Calculated properties

| formula | symmetry | system | functional | remark | vacuum work function [eV] |
|---|---|---|---|---|---|
| Al2Au3(100) surface | #62 | 6.0 Å film | r2SCAN+D4 | - | 4.40 |
| Zr8C3N2(110) surface | #12 | 16.7 Å film | r2SCAN+SOC | - | 3.16 |
| PdTiSi(010) surface | #62 | 5.6 Å film | r2SCAN+D3(BJ) | - | 4.51 |
| TiZrSe2Te2 | #10 | 2D form, 2 layers | rVV10 | - | 5.17 |
| InCuSc(11-20) surface | #194 | 4.5 Å film | LDA | - | 4.38 |
| Al2IrTi | - | (100) surface slab, about 8 Å thick, with Ge for the outermost Al | PBEsol | - | 4.32 |
| Au3Pt(11-20) surface | #166 | 8.5 Å film | v2-sregTM | - | 4.97 |
| RuMoV(100) surface | #129 | 4.5 Å film | r²SCAN | doubtful | 3.87 |
| CuPdTiHf(110) surface | #99 | 9.1 Å film | LDA | - | 4.53 |
| IrYSi(010) surface | #62 | 8.4 Å film | LDA | - | 3.60 |
| Al2ScSi(100) surface | #119 | 7.7 Å film | PBEsol | - | 3.93 |
| NiCoFe2(11-20) surface | #160 | 3.7 Å film | r²SCAN | - | 3.95 |
| Sc3RuPt2 | P-3m1 | (10-10) surface, 11.8 Å film | r2SCAN+SOC | - | 3.57 |
| IrZr2P(001) surface | #11 | 14.1 Å film | LDA | - | 2.22 |
| Cr3CN | Cmcm | (110) surface, 10.5 Å film | HSE06 | - | 3.96 |
| Zr2Hf2S5Te3 | - | Cl atom occupying a S lattice site (Cl(S)) (site 3 of 5) in a sheet, 1 in 15 | r²SCAN | - | 4.96 |
| ordered Hf0.8Ti0.2C(100) surface | #87 | 10.8 Å film | r²SCAN | - | 3.81 |
| Y5ZrN6 | C2/m | (010) surface, 15.3 Å film | HSE06 | - | 2.49 |
| Rh6Ta7(10-11) surface | #166 | 13.3 Å film | HSE06 | - | 4.24 |
| GaFeRuHf(110) surface | #216 | 4.3 Å film | SOGGA | - | 4.02 |
| Al3PtRu2(010) surface | #65 | 12.6 Å film | LDA | - | 5.03 |
| In3Ir2 | - | (0001) surface slab, about 11 Å thick, with Zn for the outermost In | r²SCAN | - | 4.37 |
| Ga2CuTe4(101) surface | #121 | 5.2 Å film | r2SCAN+D4+SOC | - | 5.35 |
| Pt3Co(11-20) surface | #166 | 4.1 Å film | PBEsol | - | 5.15 |